{"compound": "Ga4NPAs2", "space_group": "I-42m", "method": "DFT (PBEsol)", "formation energy [eV atom⁻¹]": -0.3}
{"compound": "NaZr2AsTe2", "space_group": "R-3m, rhombohedral", "method": "DFT (PBEsol)", "formation energy [eV atom⁻¹]": -1.1}
{"compound": "Ti3Co3RuAl", "space_group": "C222_1, orthorhombic", "method": "PET-OMat-S (machine-learned potential)", "formation energy [eV atom⁻¹]": -0.6}
{"compound": "HfMn2Pt9", "space_group": "P4/mmm, tetragonal", "method": "hybrid DFT (HSE06)", "formation energy [eV atom⁻¹]": -0.8}
{"compound": "Ga2Se2Te", "space_group": "I41md", "method": "hybrid DFT (HSE06)", "formation energy [eV atom⁻¹]": -0.6}
{"compound": "Zn3Cd2S4Se", "space_group": "P1, triclinic", "method": "WC", "remark": "doubtful: it includes the strain energy of another functional's geometry", "formation energy [eV atom⁻¹]": -0.7}
{"compound": "Fe3Pt5Ni2", "space_group": "P2/m, monoclinic", "method": "DFT (r2SCAN)", "formation energy [eV atom⁻¹]": -0.3}
{"compound": "Ni5In3Sn2", "space_group": "Cmcm, orthorhombic", "method": "DFT (PBEsol)", "formation energy [eV atom⁻¹]": -0.2}
{"compound": "GdSeO3Cl", "space_group": "Pnma, orthorhombic", "method": "SevenNet-0 (machine-learned potential)", "formation energy [eV atom⁻¹]": -2.1}
{"compound": "TiTa2Nb2", "space_group": "C2/m, monoclinic", "method": "r2SCAN+SOC", "formation energy [eV atom⁻¹]": 0.0}
{"compound": "BeGeAs2", "space_group": "I-42d, tetragonal", "method": "MACE-MPA-0 (machine-learned potential)", "formation energy [eV atom⁻¹]": -0.2}
{"compound": "Au6AgSn8", "space_group": "R-3, rhombohedral", "method": "N12", "remark": "doubtful: it includes the strain energy of another functional's geometry", "formation energy [eV atom⁻¹]": -0.1}
{"compound": "WAg", "space_group": "Cmme", "method": "DFT (PBEsol)", "formation energy [eV atom⁻¹]": 0.3}
{"compound": "AgTeSe4", "space_group": "P2/c, monoclinic", "method": "optPBE-vdW", "remark": "doubtful: it includes the strain energy of another functional's geometry", "formation energy [eV atom⁻¹]": 0.1}
{"compound": "Sc4Te3Se3", "space_group": "C2, monoclinic", "method": "SevenNet-l3i5+D3(BJ) (machine-learned potential)", "formation energy [eV atom⁻¹]": -1.4}
{"compound": "Mg2Hf2SbAs", "space_group": "Cmcm, orthorhombic", "method": "hybrid DFT (HSE06)", "formation energy [eV atom⁻¹]": -0.5}